- CO2 (P42/mnm), at 1.5 GPa: DD-r2SCANH computed electronic band gap 11.69 eV
- ZrHgS2 (R-3m): DFT (r2SCAN) volume per atom 26.0 A^3/atom
- LaPdCuZn (R3m): hybrid DFT (HSE06) density of states N(E) averaged over approximately E_F ± 0.2 eV 0.471 states/eV per atom, Fermi velocity averaged over the Fermi surface 6.001 10⁵ m/s, isotropic shear modulus μ (Hill approximation) 28.51 GPa, Young's modulus (Voigt–Reuss–Hill average) 75.69 GPa, C11 125.4 GPa, C12 59.14 GPa
- NiAuAg3In (P-6m2): WC density of states N(E) averaged over approximately E_F ± 0.2 eV 0.443 states/eV per atom
- NbMo8 (I4/mmm): PET-OMat-S (machine-learned potential) C44 85.97 GPa, ν (Hill average) 0.310, polycrystalline P-wave velocity 6.170 km s⁻¹, transverse elastic wave velocity in the polycrystal 3.235 km s⁻¹, Debye temperature from elastic constants 427.1 K
- Mn2RhSe4 (C2/m), up-up-down magnetic order: AM05 magnetization M 0.30 μB per atom
- Zr2S3Se (Cm): vdW-DF-C09 (remark: doubtful) computed electronic band gap 0.00 eV
- Ru3CoAl4 (I4/mmm), (110) biaxial strain, ε = +1.5%: DFT (r2SCAN) lattice parameter along the a axis 4.171 Å, cell length c 12.01 Å, mass per unit volume 7.475 g/cm3, average distance from each atom to its closest neighbor 2.560 Å, shortest Al–X distance (X in the first shell) 2.552 Å, largest Al–ligand distance in the first coordination shell 3.062 Å